Simulation summary

P on Si's site with added H near the interface of SiO2 on the polar faces of 4H-SiC, 0.8 Å into the 4H-SiC from interface 1, the Si face, (0001), of 4H-SiC against SiO2 | HISS (remark: one site in one model; not checked against measurements) | Eb(H) at constant q = +1 (vs. free H atom, Eb > 0 means bound) 2.57 eV | binding energy with respect to free atomic hydrogen (positive when bound) for EF at the valence band edge of 4H-SiC 3.75 eV | binding energy with respect to free atomic hydrogen for a mid-gap Fermi level in 4H-SiC (positive means favourable) 2.57 eV